Computed values

## Li3Ba3Sn2Bi (P-6m2), non-spin-polarized
DFT (r2SCAN) results
formation energy per atom: -0.74 eV per atom

## Na2CuMgF7 (Imma)
DFT (r2SCAN) results
V/N: 12.0 A^3/atom

## K2RuNbO6 (P4/mmm), transition: Néel
r2SCAN linear response, mean field results
linear-response MFA antiferromagnetic transition temperature T_N: 761 K

## CaBiO2Br (P2_1/m)
r2SCAN+rVV10 results
V/N: 20.7 A^3/atom

## RbK2AgO2 (Pnnm)
hybrid DFT (HSE06) results
net spin moment: 0.00 μ_B/atom

## YNi4B (P6/mmm)
DFT-PBEsol results
V/N: 12.0 A^3/atom

## EuBe3Al2O7 (R3m)
the free ion's multiplets results
theoretical free-ion effective moment per f ion at 300 K: 7.9 μB

## V3TeCl7 (P3m1)
r2SCAN+U+rVV10 results
net spin moment: 0.00 μ_B/atom